optB86b-vdW gives Bi2In2Te2Se3 (R-3m) a crystal density of 6.66 g/cm^3 and a N(EF) of 0.01 per eV per atom.
r2SCAN meta-GGA predicts that K3BaMgSn (#129) has a crystal density of 2.03 g/cm^3 and a cohesive energy of 1.91 eV per atom.
r²SCAN+rVV10 predicts that BaSrAs2 (#194) has a crystal density of 4.65 g/cm^3, an energy relative to competing phases of 13 meV per atom and a cohesive energy of 3.86 eV per atom.
r²SCAN+rVV10 gives Th2AsO5F (#2) a crystal density of 7.52 g/cm^3, an energy relative to competing phases of 41 meV per atom and a cohesive energy of 6.86 eV per atom.
r2SCAN meta-GGA gives LiTaF6 (#148) a crystal density of 4.69 g/cm^3, an energy relative to competing phases of -75 meV per atom and a cohesive energy of 5.34 eV per atom.
r2SCAN meta-GGA gives Zr2MoTc3 (#194) a crystal density of 9.13 g/cm^3, an energy relative to competing phases of 32 meV per atom, a cohesive energy of 6.25 eV per atom and a N(EF) of 1.08 per eV per atom.
r2SCAN meta-GGA predicts that ScMgH4 (#123) has a crystal density of 2.30 g/cm^3, an energy relative to competing phases of 55 meV per atom and a N(EF) of 0.19 per eV per atom.
vdW-DF-cx predicts that LiPtH (#123) has a crystal density of 11.65 g/cm^3, an energy relative to competing phases of 26 meV per atom and a N(EF) of 0.22 per eV per atom.
r²SCAN+U+rVV10 predicts that MnPtBr6 (#148) has a crystal density of 5.85 g/cm^3 and an energy relative to competing phases of 65 meV per atom.
optB86b-vdW gives SnICl (#62) a crystal density of 5.01 g/cm^3 and an energy relative to competing phases of -8 meV per atom.
r2SCAN meta-GGA gives WC-type NbN a crystal density of 8.17 g/cm^3, an energy relative to competing phases of -97 meV per atom, a cohesive energy of 6.94 eV per atom and a N(EF) of 0.08 per eV per atom. As measured, NbN (hexagonal) has a density of 8.4 g/cm³. As measured, NbN (phase not stated) has a cohesive energy of 7.51 eV per atom.
r2SCAN meta-GGA gives SrReCdH7 (#44) a crystal density of 5.83 g/cm^3, an energy relative to competing phases of 99 meV per atom and a cohesive energy of 2.89 eV per atom.
r²SCAN+rVV10 predicts that Zr3NiN (#63) has a crystal density of 7.18 g/cm^3, an energy relative to competing phases of -39 meV per atom, a cohesive energy of 6.61 eV per atom and a N(EF) of 0.46 per eV per atom.
r²SCAN+rVV10 predicts that Li2IrSb (#216) has a crystal density of 9.12 g/cm^3, an energy relative to competing phases of 79 meV per atom, a cohesive energy of 3.85 eV per atom and a N(EF) of 0.44 per eV per atom.
r2SCAN meta-GGA gives KW2O6 (#225) a crystal density of 7.27 g/cm^3, an energy relative to competing phases of 30 meV per atom, a cohesive energy of 6.10 eV per atom and a N(EF) of 0.15 per eV per atom.
r²SCAN+rVV10 predicts that Cd2Ta(BO3)3 (#15) has a crystal density of 6.04 g/cm^3, an energy relative to competing phases of 40 meV per atom and a cohesive energy of 6.12 eV per atom.